Q: What does r2SCAN and HSE06 give for Mn2InCr3Se8 (R-3m)?
A: The strongest infrared line is 251 cm-1, the strongest infrared line's intensity is 1203 km/mol, the total infrared intensity is 2429 km/mol and the highest polar longitudinal frequency is 281 cm-1.

Q: What does r2SCAN+U and HSE06 give for MnSbO4 (#65)?
A: The strongest infrared line is 508 cm-1, the strongest infrared line's intensity is 2089 km/mol, the total infrared intensity is 4640 km/mol and the highest polar longitudinal frequency is 804 cm-1.

Q: What does r2SCAN+U+rVV10 and HSE06 give for FeBr3 (#148)?
A: The strongest infrared line is 183 cm-1, the strongest infrared line's intensity is 550 km/mol, the total infrared intensity is 725 km/mol and the highest polar longitudinal frequency is 269 cm-1.

Task: estimate the r²SCAN result for AlGaS3 (#9).
Answer: strongest infrared line 385 cm-1, strongest infrared line's intensity 338 km/mol, total infrared intensity 2028 km/mol and highest polar longitudinal frequency 535 cm-1

Task: estimate the r2SCAN and HSE06 result for AgCaF6 (#2).
Answer: strongest infrared line 361 cm-1, strongest infrared line's intensity 576 km/mol, total infrared intensity 2269 km/mol and highest polar longitudinal frequency 648 cm-1

Task: estimate the r²SCAN result for α-BiB3O6 (C2).
Answer: strongest infrared line 1388 cm-1, strongest infrared line's intensity 2759 km/mol, total infrared intensity 10564 km/mol and highest polar longitudinal frequency 1526 cm-1

Task: estimate the r²SCAN result for langasite-type SnGa5La3O14.
Answer: strongest infrared line 235 cm-1, strongest infrared line's intensity 1777 km/mol, total infrared intensity 15910 km/mol and highest polar longitudinal frequency 749 cm-1

Q: What does r2SCAN+U and HSE06 give for NiCaP2O7 (#2)?
A: The strongest infrared line is 1041 cm-1, the strongest infrared line's intensity is 1467 km/mol, the total infrared intensity is 7404 km/mol and the highest polar longitudinal frequency is 1253 cm-1.

Task: estimate the r²SCAN result for MgSn(SO4)2 (C2/m).
Answer: strongest infrared line 1035 cm-1, strongest infrared line's intensity 2594 km/mol, total infrared intensity 9045 km/mol and highest polar longitudinal frequency 1289 cm-1

Task: estimate the r2SCAN+U and HSE06 result for VTi2MgO6 (#146).
Answer: strongest infrared line 236 cm-1, strongest infrared line's intensity 2520 km/mol, total infrared intensity 13610 km/mol and highest polar longitudinal frequency 734 cm-1

Q: What does r2SCAN+rVV10 and r2SCAN give for HfMgBa2S5 (#36)?
A: The strongest infrared line is 220 cm-1, the strongest infrared line's intensity is 657 km/mol, the total infrared intensity is 4166 km/mol and the highest polar longitudinal frequency is 432 cm-1.

Task: estimate the r²SCAN result for ScAgS2 (#164).
Answer: strongest infrared line 219 cm-1, strongest infrared line's intensity 1859 km/mol, total infrared intensity 2480 km/mol and highest polar longitudinal frequency 376 cm-1